Task: estimate the r2SCAN meta-GGA result for RhPt$_2$Au (P4mm, no. 99).
Answer: magnetisation 0.35 T and spin polarisation at Fermi level -9 %

Q: What does r2SCAN+rVV10 give for Cs$_2$Li$_3$I$_5$ (C2/m, no. 12)?
A: The field gradient Vzz (Cs) is -3.47 ×10²¹ V/m², the field gradient's asymmetry (Cs) is 0.77, the quadrupole coupling size (Cs) is 0.288 MHz and the highest NQR line (Cs) is 0.058 MHz.

Q: What does r2SCAN+rVV10 give for C$_4$H$_{14}$CdCl$_2$N$_2$O$_5$S (P2$_1$, no. 4)?
A: The mean Bader charge (Cl) is -0.67 e.

Task: estimate the r2SCAN meta-GGA result for In$_2$Ga$_{17}$ (R$\bar{3}$m, no. 166).
Answer: mean Bader charge (In) 0.31 e and mean Bader charge (Ga) -0.04 e

Q: What does r2SCAN+U give for Li$_2$AgUCl$_8$ (P$\bar{1}$, no. 2)?
A: The effective density of valence states at 300 K is 4.1e+20 per cm³, the distance to the next valence band of its spin is 0.58 eV and the distance to the valence top of the other spin is 0.00 eV.

Task: estimate the HSE06 hybrid DFT result for TeSe (P1, no. 1).
Answer: calculated band gap 1.02 eV
When Se0.5Te0.5 (alloy, P3121) is measured, the optical gap is 0.75 eV (approximate, nominal composition, optical absorption).

Task: estimate the r2SCAN+U result for Ac$_2$TiVO$_6$ (P2$_1$/c, no. 14).
Answer: volume 12.9 Å³/atom

Task: estimate the r2SCAN+rVV10 result for Ac2IrTe (R-3m).
Answer: colour CIELAB (L*) 65, colour CIELAB (a*) 8, colour CIELAB (b*) -7 and colour CIELAB (C*) 11